Simulation summary

formula	space group	theory	remark	energy of mixing ΔE_mix (reference states: AlB2 and MgB2, both in space group P6/mmm) [meV per atom]
Al2MgB6	R-3m, rhombohedral	HSE12	doubtful: it includes the strain energy of another functional's geometry	-46.23